Task: estimate the optB88-vdW//rev-vdW-DF2 result for the dissociation of adsorbed CH3CH(CH3)OH into adsorbed CH3CH(CH3)O and H on F-precovered Mo(110) (10.7 F atoms per nm²) (A = 1.12 nm²) (remark: the same calculation in rev-vdW-DF2 missed its lab check on clean surfaces' barriers; the layer has a lower arrangement that the search missed; the barrier may be too high, as the path starts above the reactants' lowest state; any barrier to entering the layer is left out).
Answer: transition-state energy referenced to the vapor-phase reactant -0.73 eV

Task: estimate the r²SCAN result for an O atom (bonded to 3 In and 1 Ga at 1.86 to 2.56 Å) in amorphous In-Ga-O with In:Ga = 2:1 (melt-quench model no. 3, without defects) (remark: such values missed their lab check; a learned potential made the glass).
Answer: ¹⁷O quadrupolar coupling constant C_Q 4.19 MHz and quadrupolar asymmetry 0.84

Q: What does HSE06 give for Si on Hf's site next to Zr on Hf's site in HfO2 in Pca21 (charge +1, spin 1/2, about C1 symmetry, nucleus: Si with 6 O at 1.78 to 1.87 Å, part of the defect, 1.78 Å from the atom with the most spin) (remark: the electron may be partly the host's own; the isotropic part lacks core polarization)?
A: The ²⁹Si HFC A_xx (principal value of smallest magnitude) is 31.1 MHz, the ²⁹Si hyperfine parameter A_2 (principal values ordered by magnitude) is 32.4 MHz and the largest-magnitude principal value of the ²⁹Si hyperfine tensor is 33.2 MHz.

Q: What does r²SCAN with half a core hole give for an O atom (of a hydroxyl; neighbours In at 2.06 Å (which has 6 O), In at 2.42 Å (5 O); H at 0.983 Å; 0.98 Å from the defect) at interstitial H (charge +1; as a hydroxyl; nearest metals Ga at 2.4 Å, In at 2.6 Å, Zn at 2.9 Å, In at 3.1 Å and In at 3.2 Å) in non-crystalline In–Ga–Zn oxide with [In]:[Ga]:[Zn] = 5:1:6 (remark: such values missed their lab check; a learned potential made the glass)?
A: The O K-edge XAS onset shift vs. the same atom in the defect-free structure is 1.05 eV and the O K-edge XAS centroid shift vs. the same atom in the defect-free structure is 1.08 eV.